First-principles data

We ran PBEsol on the interstitial C atom diffusing along the (113) twin boundary of C54-structure TiSi2 (cell setting with a < b < c) (remark: not checked against measurements) and found that its E_seg relative to the same defect in bulk TiSi2 (negative = bound) is -1.83 eV.